| Crystal | Space group | experimental value | Functional | Result |
|---|---|---|---|---|
| tetragonal cesium thallium calcium chloride Cs$_2$TlCa$_2$Cl$_7$ | I4/mmm | - | r2SCAN+rVV10 | m$_h$ (∥ ab) 3.3 m_0 |
| Bi2NiHfO6 | P21/c | - | r2SCAN+U | m$_h$* (6° from a*) 1.1 m_0; b-axis hole effective mass 2.1 m_0; hole eff. mass (6° from c) 3.5 m_0 |
| trigonal HgTiTeO$_6$ | P$\bar{3}$1c | - | r²SCAN | m$_h$ (∥ ab) 1.3 m_0; m$_h$* along c 0.93 m_0 |
| orthorhombic GeOF$_2$ | Pnna | - | r2SCAN+rVV10 | b-axis hole effective mass 4.7 m_0; effective mass of holes in the a direction 11 m_0 |
| orthorhombic MgMn$_2$(PO$_4$)$_2$ | Amm2 | - | r2SCAN+U | b-axis hole effective mass 3.5 m_0; m$_h$* along c 8.8 m_0; effective mass of holes in the a direction 14 m_0 |
| Rb2PuI6 | P-1 | - | r2SCAN+rVV10 | b-axis hole effective mass 0.63 m_0 |
| tetragonal ordered Cs$_{0.5}$K$_{0.5}$BrF | I4mm | - | r2SCAN+rVV10 | m$_h$ (∥ ab) 1.5 m_0 |
| monoclinic lead(II) sulfide (PbS) | P2$_1$/m | PbS (Fm-3m): hole mass 0.1 m_e | r2SCAN+rVV10 | m$_h$* (22° from a*) 0.20 m_0; hole mass m$_h$ at 8 degrees from [101] 0.38 m_0; b-axis hole effective mass 1.1 m_0 |
| SrMg2NiF8 | Cmmm | - | r2SCAN+U | b-axis hole effective mass 15 m_0; effective mass of holes in the a direction 16 m_0 |
| triclinic Ag$_2$Se$_2$O$_7$ | P$\bar{1}$ | - | r²SCAN | hole mass m$_h$ at 24 degrees from [10$\bar{1}$] 4.4 m_0; hole mass m$_h$ at 4 degrees from [111] 5.8 m_0; hole mass m$_h$ at 20 degrees from [1$\bar{1}$0] 23 m_0 |
| P-phase copper(I) tetrathiomolybdate | - | - | r2SCAN+rVV10 | m$_h$ (∥ ab) 1.2 m_0; m$_h$* along c 1.0 m_0 |
| orthorhombic barium zirconium nitride BaZr$_4$N$_6$ | Cmcm | - | r²SCAN | effective mass of holes in the a direction 0.83 m_0; b-axis hole effective mass 1.9 m_0; m$_h$* along c 4.3 m_0 |
| HgMnGa4S8 | P-4 | - | r²SCAN | m$_h$ (∥ ab) 5.8 m_0; m$_h$* along c 7.6 m_0 |
| CsTlCo2Br8 | P-1 | - | r2SCAN+U+rVV10 | hole mass m$_h$ at 2 degrees from [110] 2.7 m_0; hole mass m$_h$ at 15 degrees from [1$\bar{1}$0] 3.9 m_0; hole eff. mass (15° from ab-plane normal) 9.6 m_0 |
| Na4AlCr3O8 | R-3m | - | r2SCAN+U | m$_h$ (∥ ab) 4.3 m_0; m$_h$* along c 7.9 m_0 |
| monoclinic yttrium zinc fluoride YZnF$_5$ | C2/c | - | r²SCAN | m$_h$* (⊥ bc plane) 0.88 m_0; m$_h$* along c 1.6 m_0 |